When O bound to a monovacancy in vanadium metal in Im-3m (relative to the vacancy-free host, O adjacent to 5 V, H₂O as O source and H₂ as by-product) is calculated with PBEsol on rescaled r2SCAN geometries (remark: not checked against measurements; run without spin, though r2SCAN would give the crystal moments), the heat of solution without zero-point correction is 0.17 eV and the E_sol incl. r2SCAN ZPE is -0.04 eV. When Oᵢ–O_N in beta-trisilicon tetranitride (charge-state-specific ground-state geometry) is calculated with HSE06 (remark: not checked against measurements), the relaxation volume in charge state -1 with the Fermi level at the valence band maximum is 2.0 Å^3, the ΔV_rel (q = -1, E_F = E_C) is -0.2 Å^3, the gradient of formation energy against tensile biaxial strain, (001) plane, charge -1, p-type limit (E_F at VBM) is -95 meV/%, the strain sensitivity of the defect formation energy under [100] uniaxial tensile stress, signed minimum over orientations (q = -1, Fermi level at VBM) is -135 meV/% and the formation energy change per unit tensile strain under [100] uniaxial stress, highest value over orientations, q = -1, E_F at the valence band maximum is 55 meV/%. When gaseous InMe(NMe2)2 (name: bis(dimethylamido)(methyl)indium) is calculated with ωB97M-V//ωB97X-D3(BJ), the nitrogen 2p content of the orbital vacated by vertical electron removal is 76 %, the hydrogen 1s content of the orbital vacated by vertical electron removal is 18 % and the r_rms of the orbital vacated on vertical ionisation is 2.1 angstrom. When the gas-phase dissociative ionization e⁻ + AcOtBu → (CH3)3COCO + CH3⁺ + 2 e⁻ (parent molecule: tert-butyl acetate) is calculated with r2SCAN-D4//ωB97X-D3(BJ), the thermochemical threshold at 0 K is 13.76 eV.